compound; space group; system; functional; remark; result
tetragonal AlIn2Sb3; I-4m2; Fe interstitial; r2SCAN+rVV10, against HSE06's band edges; -; "donor level below the CBM 0.18 eV; depth of the deepest CTL from the closest band edge 0.18 eV"
(011)-oriented triclinic Mo11NiSi24 surface; P1; ISPIN = 1; DFT-r2SCAN; -; surface energy σ 1.78 J m-2
rock salt HfN; -; -; DFT-r2SCAN; -; Φ for the most stable face and termination at the N-rich extreme 2.11 eV
α-BW; I41/amd; dilute Ag dopant; DFT-r2SCAN; -; "ΔH_sol(Ag) 2.99 eV; solution energy of Ag referenced to its chemical potential at saturation 2.99 eV; change in supercell volume due to one Ag atom 2.6 Å3"
hexagonal BO3SbSr3; P63/mmc; -; DFT-HSE06; -; "calculated minimum direct band gap 3.03 eV; calculated electronic band gap E_g with SOC included 2.76 eV"
orthorhombic CuNi2Y2; Immm; -; DFT-PBEsol; -; total magnetic moment per atom 0.00 μB/atom
monoclinic Ag2GaInO4; P2/m; -; r2SCAN+rVV10; -; K_0 146 GPa
orthorhombic Ge2LaNi; Cmcm; -; r2SCAN+rVV10; -; "density ρ 7.45 g cm⁻³; energy above the convex hull of competing phases -49 meV/atom; cohesive energy per atom 5.15 eV atom⁻¹; total density of states (TDOS) at E_F 0.45 per eV per atom"
Cu64F; F-43m; no spin; DFT-r2SCAN; -; calculated electronic band gap 0.00 eV
triclinic As16Ba12Na15W; P1; -; r2SCAN+rVV10; -; E_f -0.92 eV atom⁻¹
(112)-oriented orthorhombic Ge3SiTi2 surface; Pmma; -; DFT-PBEsol; -; WF 4.38 eV
Ho2TaPt9; P4/mmm; (113) surface; DFT-r2SCAN; on (113), nearest to Pt; "kinetic barrier to dissociation of surface-bound H2S with the r2SCAN meta-GGA 0.11 eV; r2SCAN transition-state energy for H2S dissociation -0.716 eV"
monoclinic CuO3Ta; C2/m; -; r2SCAN+U; -; E_f -2.38 eV atom⁻¹
(20-1)-oriented monoclinic Al7Au4Y3 surface; C2/m; -; DFT-r2SCAN; -; WF 4.23 eV
(121)-oriented tetragonal Rh4Ti surface; I4/m; -; DFT-r2SCAN; -; WF 4.79 eV
calcite-type BInO3; -; -; r2SCAN+rVV10; -; electron effective mass m* 0.45 m_0
(001)-oriented alpha-OSn surface; -; -; the study of adsorption in HSE06+D4 (starting from r2SCAN+rVV10's structures); -; CO adsorption energy (HSE06+D4) -0.20 eV
cubic O8Sr6Zr; Fm-3m; -; an estimate of Ce³⁺'s light (r2SCAN+U ΔSCF and a learned potential's force constants, scaled to measurement); -; estimated Ce³⁺ 5d→4f emission energy 2.37 eV
cubic MoPd12; Im-3; H interstitial; DFT-r2SCAN; -; "H–host binding energy for a single guest atom 0.22 eV; partial atomic volume of a single added H atom 1.7 Å3; ΔM_tot of the cell on adding one H atom 0.00 μ_B"
monoclinic Ca3HfO9Si2; P21/c; -; r2SCAN+U, scaled to measurement; -; photoluminescence (PL) emission energy of divalent manganese from r2SCAN with a Hubbard U correction 2.10 eV
(210)-oriented cubic Fe11Si5 surface; Pm-3m; -; DFT-r2SCAN; -; surface energy σ 2.06 J m-2
Cu5Ge2; Cmcm; -; DFT-r2SCAN; -; "modulus of rigidity (G) 25 GPa; elastic modulus 72 GPa"
triclinic HInO4Se; P-1; -; DFT-HSE06; -; E_f -1.16 eV atom⁻¹
SiSe; Cmc21; -; optB86b-vdW; -; "density ρ 3.66 g cm⁻³; energy above the convex hull of competing phases 37 meV/atom"
La3Ni4Si4; Immm; -; DFT-PBEsol; -; "density ρ 6.43 g cm⁻³; energy above the convex hull of competing phases 10 meV/atom; total density of states (TDOS) at E_F 0.92 per eV per atom"
beta-Ga2O3; -; Cu interstitial; the study of a defect in DD-RSH-CAM (with r2SCAN's lattice and size correction); -; depth of the deepest CTL from the closest band edge (DD-RSH-CAM functional) 2.37 eV
CuPaF6; R-3; -; r2SCAN+rVV10; -; calculated electronic band gap 0.34 eV
YZr3Ir2; Fd-3m; -; DFT-r2SCAN; -; E_f -0.62 eV atom⁻¹
U2Au3Ga; C2/c; -; DFT-r2SCAN; -; "maximum local magnetic moment 2.52 μ_B; μ_0M_s 0.00 T; magnitude of the spin polarization at the Fermi level 0.00 %; lowest energy among non-FM spin configurations, referenced to FM -23 meV per magnetic atom"
rhombohedral C2Ti2Zr; R-3m; dilute Y dopant; DFT-r2SCAN; -; "ΔH_sol(Y) 0.76 eV; solution energy of Y referenced to its chemical potential at saturation 0.76 eV; change in supercell volume due to one Y atom 9.1 Å3"
scheelite HoO4V; -; -; DFT-r2SCAN; -; "ε_∞ 4.66; minimum optical phonon frequency at q = 0 117 cm^-1; highest Γ-point phonon frequency including LO–TO splitting 920 cm^-1"
triclinic MgO3V; P-1; -; DFT-r2SCAN; -; "modulus of rigidity (G) 89 GPa; elastic modulus 228 GPa"